Computed values

ωB97M-V/SMD//B3LYP-D4 predicts that the second TS in the aqueous Ti-O bond-breaking reaction between H3PO4 and the Ti(OH)3-OTi(OH)3 cluster model of TiO2 (1 further explicit water, etchant at 1 mol/L, a path on which the metal first binds the new group; at this point: H transfer) has a Ti-O WBO (bond to leaving group) of 0.58, an IAO atomic charge at the Ti centre of 1.55 e and an IAO atomic charge on the departing O atom of -0.78 e. ωB97M-V/SMD//B3LYP-D4 predicts that the third TS in the aqueous-phase Ti-O bond cleavage of Ti(OH)3-OTi(OH)3 (a cluster model of TiO2) by H2O2 without breaking its O-O bond (3 further explicit waters, etchant at 1 mol/L, a path on which the metal first binds the new group; at this point: H transfer) has a Ti-O WBO (bond to leaving group) of 1.06, an IAO atomic charge at the Ti centre of 1.44 e and an IAO atomic charge on the departing O atom of -0.73 e. ωB97M-V/SMD//B3LYP-D4 gives the 3rd TS for Ti-O cleavage with HF2⁻(aq) as the etching species and the Ti(OH)F2-OTi(OH)3 cluster standing in for TiO2 (3 further explicit waters, etchant at 1 mol/L, a path on which the metal first binds the new group; at this point: 2 H transfers) a Ti-O WBO (bond to leaving group) of 1.31, an IAO atomic charge at the Ti centre of 1.56 e and an IAO atomic charge on the departing O atom of -0.75 e. ωB97M-V/SMD//B3LYP-D4 predicts that the intermediate in the aqueous cleavage of the Ti-O bond of Ti(OH)3-OTi(OH)3 (a cluster model of TiO2) by H3PO4 (2 further explicit waters, etchant at 1 mol/L, a path on which the metal first binds the new group; at this point: with the bond whole and a new group other than water on the metal) has a Ti-O WBO (bond to leaving group) of 0.74, an IAO atomic charge at the Ti centre of 1.47 e and an IAO atomic charge on the departing O atom of -0.71 e. ωB97M-V/SMD//B3LYP-D4 gives the intermediate formed during Ti–O scission of the TiO2 model cluster Ti(OH)3-OTi(OH)3 by aqueous HBr (3 further explicit waters, etchant at 1 mol/L, its parts already together, a path on which the metal first binds the new group; at this point: with the bond whole and a new group other than water on the metal) a Ti-O WBO (bond to leaving group) of 0.49.